DFT results

* gas-phase reaction Zr(NH2)(NMe2)3 → Zr(NH2)(NMe2)2 + NMe2: a collision-limit estimate on ωB97M(2)//PBE0-D3(BJ) (remark: not checked against measurements) log₁₀ of the upper-bound high-pressure-limit rate coefficient in s⁻¹ at 200 °C -21.4, log₁₀ of the upper-bound high-pressure-limit rate coefficient in s⁻¹ at 300 °C -14.3, log₁₀ of the upper-bound high-pressure-limit rate coefficient in s⁻¹ at 400 °C -9.4
* Hf in place of one Cu atom 4.1 Å below the Cu(111) surface: rev-vdW-DF2 Hf z-coordinate relative to the top atoms of the clean slab (positive towards vacuum) -4.04 Å, off-centre displacement of the hafnium atom 0.10 Å, distance between Hf and the closest Cu atom 2.60 Å, QTAIM charge of Hf 1.35 e, largest atomic displacement in the host lattice 0.18 Å
* MFM capacitor at V = 0 (film: Pca21 ZrO2 (001), both electrodes: WN (0001) with W termination), monodomain ferroelectric 8 cation layers thick, NiAs-phase WN strained to be commensurate with it, sharp interfaces, zero of polarization at cubic fluorite: r²SCAN+rVV10 (remark: not checked against measurements; the electrode is strained by up to 6.8%) out-of-plane electric field in the film (negative when opposite to the polarization) -0.1 MV/cm
* a-Ga-Zn-O (cation ratio Ga:Zn = 1:1), O atom (bonded to 3 Ga; 2.33 Å from the defect) at interstitial H (charge +1; as a hydroxyl; nearest metals Ga at 2.4 Å, Ga at 2.4 Å, Ga at 2.9 Å, Ga at 3.1 Å and Ga at 3.7 Å): DFT (r2SCAN) (remark: not checked against measurements; a learned potential made the glass; without the cell's charged background, about 0.2 eV higher per unit of positive charge; with the core hole its sign may differ) initial-state O 1s core-level binding energy shift relative to the O average in the defect-free film -0.34 eV, initial-state contribution to the O 1s binding energy shift, referenced to the same atom with no defect present 0.10 eV
* the first intermediate in the aqueous cleavage of the Si-N bond of Si(NH2)3-NHBH2 (a cluster model of SiBN) by HF2⁻, 3 further explicit waters, etchant at 1 mol/L, associative path; at this point: adduct: B3LYP-D4/C-PCM length of the Si–N bond to the leaving group 1.780 Å, Si–F distance to the incoming group 1.725 Å, angle θ between the newly formed bond and the bond to the leaving group (LG) 91 degrees
* Si, complex formed by substitutional carbon and nitrogen at an interstitial site, charge 0, spin 1/2, about C1 symmetry, nucleus: N with 3 Si at 1.73 to 1.79 Å, part of the defect, 1.73 Å from the atom with the most spin: hybrid DFT (HSE06) nitrogen-14 hyperfine interaction tensor eigenvalue closest to zero 5.13 MHz, intermediate-magnitude principal value of the ¹⁴N hyperfine tensor 5.58 MHz, principal ¹⁴N hyperfine coupling constant of largest magnitude 8.38 MHz, core contribution to A_iso(¹⁴N) -0.54 MHz
* single interstitial W atom in a-Ta4N5, relaxation started from the biggest holes in the network, averaged over sites: DFT (r2SCAN) (remark: a learned potential made the glass) QB(W) at the TS of the lowest-Ea hop 1.01 e, atomic volume of W from Bader analysis, saddle point of the easiest hop 15.4 Å³, magnetic moment of W at the easiest hop's saddle 0.0 Bohr magnetons, distance from W to its nearest atom at the easiest hop's saddle 2.04 Å
* interstitial C inside the layer in free-standing monolayer InSe: r²SCAN+rVV10 (remark: the same atoms are lower as another defect; not checked against measurements) formation energy when neutral (from graphite) 4.70 eV
* Ta(NtBu)(NEt2)3 adsorbed on bare Ge(100), with buckled dimers (p(2×2)), adsorbed as the whole molecule, 0.39 per square nanometre: r²SCAN+rVV10 minimum N-Ge distance between adsorbate N and surface Ge 2.05 Å, largest adsorption-induced change in Ta-N bond length 0.182 Å, largest adsorption-induced change in C-N bond length 0.038 Å, largest adsorption-induced change in C-C bond length -0.014 Å
* tantalum boride Ta2B (space group I4/mcm), structure optimized with r2SCAN: r²SCAN with spin–orbit coupling (remark: the lattice has imaginary phonons at 295 K in one or more functionals) Sharvin conductance per unit area through the (001) plane 0.756 ×10¹⁵ S/m², Sharvin conductance per unit area through the (100) plane 0.449 ×10¹⁵ S/m², Sharvin conductance per unit area through the (110) plane 0.429 ×10¹⁵ S/m², Sharvin conductance per unit area through the (101) plane 0.685 ×10¹⁵ S/m², Sharvin conductance per unit area through the (111) plane 0.628 ×10¹⁵ S/m²
* TiCp(NH) adsorbed on N/Ti-terminated TiN(100): RPBE//rev-vdW-DF2 (remark: the same calculation in rev-vdW-DF2 missed its lab check) energy of formation from Ti(s), CH4(g), NH3(g) and H2(g) 5.32 eV
* reaction Ru(EtCp)2(g) + 1/2 [AlCl3]2(g) + 13/2 H2(g) → RuAl(s) + 7 C2H4(g) + 3 HCl(g): ωB97M(2) with measured sublimation enthalpies and rev-vdW-DF2's formation energy of the solid (remark: the same calculation in ωB97M-V missed its lab check) ΔH(298 K) of reaction 5.78 eV
* He + Cr system (two neutral atoms in free space), Φ = V/VC, with VC the bare-nucleus Coulomb repulsion, lowest electronic state found: scalar-relativistic r²SCAN (remark: not checked against measurements) screening function at r = 1.2 Å 0.00966, screening function at r = 1.3 Å 0.00682, screening function at r = 1.4 Å 0.00486, screening function at r = 1.5 Å 0.00353, screening function at r = 1.6 Å 0.00264, screening function at r = 1.8 Å 0.00162
* amorphous InGaZnO4 (cooled at 270 K/ps), Ga atom (bonded to 4 O at 1.79 to 1.90 Å), defect-free, quenched sample 8: HSE06 on r²SCAN geometries (remark: such values missed their lab check; a learned potential made the glass; the sign means little, as η is near 1) ⁷¹Ga QCC (C_Q) -15.3 MHz
* intermetallic RhIn3 (space group P42/mnm), structure optimized with r2SCAN: DFT (r2SCAN) ρλ along the a axis at constant λ 47.3 ×10⁻¹⁶ Ω m², product of bulk resistivity and electron mean free path for current along c, with constant mean free path 32.5 ×10⁻¹⁶ Ω m², ρ·λ (constant-MFP model, with ρ taken as 3/Tr σ) 41.0 ×10⁻¹⁶ Ω m²
* Co + In system (two neutral atoms in free space), lowest-energy electronic solution found: scalar-relativistic r²SCAN energy gap between the two lowest electronic configurations found at 0.3 Å 0.99 eV, energy gap between the two lowest electronic configurations found at 0.35 Å 0.30 eV, energy gap between the two lowest electronic configurations found at 0.45 Å 0.45 eV, energy gap between the two lowest electronic configurations found at 0.5 Å 0.39 eV, energy gap between the two lowest electronic configurations found at 0.7 Å 0.52 eV, energy gap between the two lowest electronic configurations found at 0.8 Å 0.61 eV
* palladium silicide Pd2Si (space group P-62m), isolated [2-1-10] nanowire with a diameter of 0.58 nm, made, Pd8Si4 per period, 12 atoms in total: DFT (r2SCAN) broken-bond fraction of the ideal bulk-truncated structure (bulk bonds ≤ 3.06 Å) 42 %, fraction of undercoordinated atoms in the ideal bulk-cut structure 100 %
* pristine NiSi(010) in the Pnma setting with b as the smallest lattice parameter, Si atom (in SiH3; bonded to 3 H, and to 2 Ni and Si of the surface) of reacted SiH3Cl (split into SiH3 (on Ni and Si) and Cl (on Si)), adsorption density 0.89 nm⁻²: RPBE ΔSCF on r²SCAN+rVV10 geometries (remark: its lab check passed, but had no case like this; the thin slab distorts; the surface is metastable, as it has a lower form; other products may be lower) EB(Si 2p3/2) (EF = 0, calibrated to one experimental line) 100.12 eV, Si 2p3/2 relative binding energy (substrate line set to zero) 0.44 eV
* LaF3(0001) surface, ligand transfer F* + HCl → Cl* + HF, which hands Cl to a top La atom (originally bonded to 9 F), 1.33 nm² surface cell: RPBE//r²SCAN+rVV10 (remark: not checked against measurements) E_ads of the reactant prior to reaction (more negative = stronger binding) -0.07 eV, net reaction energy including product desorption, relative to the separated reactants 0.06 eV, ΔE from separated reactants to adsorbed products, prior to desorption -0.15 eV, E_des of the gaseous product 0.21 eV
* MnCl2 in its bulk form (space group R-3m), etch reaction MnCl2(s) + Hacac(g) → MnCl(acac)(g) + HCl(g): r²SCAN+rVV10 overall reaction energy per removed atom 2.13 eV
* one Ca atom on free-standing monolayer GaSe with one Se vacancy in the upper face, where it lands from above, in a periodic sheet of 63 atoms: HSE06+rVV10 on r²SCAN+rVV10 geometries highest occupied level relative to vacuum on the atom side -4.80 eV, E_LUMO vs. vacuum level on the side with the atom -3.06 eV
* layered hexagonal phase of GaN containing magnesium at 8.33% and hafnium at 8.33% of the cation sites, constrained to stay flat, σ = 0, single SQS configuration, Ga40Mg4Hf4N48: HSE06 on r²SCAN+rVV10 geometries (remark: not checked against measurements) energy relative to the wurtzite phase 342.9 meV per formula unit
* zirconium carbide ZrC (space group Fm-3m), (211) surface plane, 15.4 Å slab, relaxed in the 1×1 cell, a cut that shares one atomic plane's atoms between the two sides, with C outermost on one side and Zr on the other, on the side cut with Zr outermost, for the Zr atom 0.92 Å below the outermost atom: DFT (r2SCAN) (remark: may depend on the slab's thickness; a molecule has left the face, so the crystal has begun to decompose; r2SCAN probably overstates the clean faces' magnetism) outward displacement from the ideal bulk position -0.13 Å, in-plane shift Δr∥ from the bulk lattice site 0.05 Å, net Bader charge 1.29 e, nearest Zr–C separation 2.186 Å, magnetic moment on the atom 0.30 Bohr magnetons
* pristine (110) facet of Mo, ordered monolayer of the alkyne C12H5F17 (R-C≡CH → RCC* + ½ H2, R = 1H,1H,2H,2H-perfluorodecyl): r²SCAN+rVV10 on rev-vdW-DF2 geometries (remark: this kind of calculation missed its lab check) most stable coverage by energy per molecule (among 2.38, 2.86 and 3.58) 3.58 molecules/nm²
* Si dangling bond with back-bonds to two Si and one Ge near the interface between SiO2 and Si0.5Ge0.5(001) pseudomorphic to Si, 0.8 Å into the Si0.5Ge0.5 from interface 2, total charge 0, reaction: Si• + H2O → Si-OH + H: hybrid DFT (HSE06) (remark: one path at one site in one model; the bonds that change differ from those named; the released atom ends up bonded, not free; an end point may not be fully relaxed; not checked against measurements) initial-state energy on the reaction path, measured from the bare neutral dangling bond and isolated H2O 0.29 eV, saddle-point energy relative to the neutral dangling bond and H2O at infinite separation 1.42 eV, EFS relative to neutral DB + H2O(g) -0.15 eV
* tungsten carbide WC (space group P-6m2), isolated [2-1-10] nanowire with a diameter of 1.54 nm, made, W26C26 per period, 52 atoms in total: DFT (r2SCAN) (remark: not checked against measurements; magnetic here, unlike the bulk, perhaps spuriously) energy ΔE above the bulk crystalline phase (T = 0 K) 0.734 eV per atom, excess energy per unit nominal surface area at 0 K 4.33 J/m2
* the gas-phase dissociative ionization e⁻ + IrCp(cod) → IrCp⁺ + cod + 2 e⁻, cod: 1,5-cyclooctadiene: PBE0-D3(BJ)//ωB97X-D3(BJ) (remark: not checked against measurements) thermochemical onset at 0 K 11.76 eV
* gas-phase reaction SnH2(PH3) → SnH2 + PH3: a collision-limit estimate on ωB97M-V//PBE0-D3(BJ) (remark: not checked against measurements) log₁₀ of the upper-bound high-pressure-limit rate coefficient in s⁻¹ at 200 °C 9.8, log₁₀ of the upper-bound high-pressure-limit rate coefficient in s⁻¹ at 300 °C 10.9, log₁₀ of the upper-bound high-pressure-limit rate coefficient in s⁻¹ at 400 °C 11.6
* RuCp2 adsorbed on amorphous HfO2 with 6.7 OH per nm², adsorbed as the whole molecule, 0.84 per square nanometre: rev-vdW-DF2//r²SCAN+rVV10 (remark: not checked against measurements; one small patch, and a learned potential made the glass) electronic adsorption energy ΔE_ads, exothermic negative -0.86 eV
* [Ti(OH)(H2O)5]³⁺(aq), octahedral, S = 0: ωB97M-V/SMD//B3LYP-D4 with no outer waters IAO-derived charge on the titanium atom 1.60 e, mean q_IAO per H₂O ligand 0.29 e, IAO fragment charge of the hydroxido ligand -0.03 e, most positive H atomic charge (IAO) 0.470 e
* isolated Cu adatom on Ta(110) whose top layer contains Pb at a fraction of 1/4: transition-state theory on RPBE with r²SCAN+rVV10's prefactor (remark: not checked against measurements; the added element's arrangement is assumed) per-path rate constant for hopping in the lowest-barrier direction at 25 °C 0.15 s⁻¹, per-path rate constant for hopping in the lowest-barrier direction at 100 °C 71 s⁻¹, per-path rate constant for hopping in the lowest-barrier direction at 250 °C 77000 s⁻¹, per-path rate constant for hopping in the lowest-barrier direction at 400 °C 3.7e+06 s⁻¹
* a-In-Zn-O (cation ratio In:Zn = 5:1), O atom (bonded to 3 In at 2.06 to 2.27 Å), pristine, quenched model 2: HSE06 on r²SCAN geometries (remark: such values missed their lab check; a learned potential made the glass) ¹⁷O QCC (C_Q) 5.74 MHz